Simulation summary

Crystal	Space group	Case	Theory	Density of states N(E) averaged over approximately EF ± 0.2 eV [states/eV per atom]
SrRh2Ge2	I4/mmm	(101) surface, 11.8 Å film	DFT (PBE)	0.614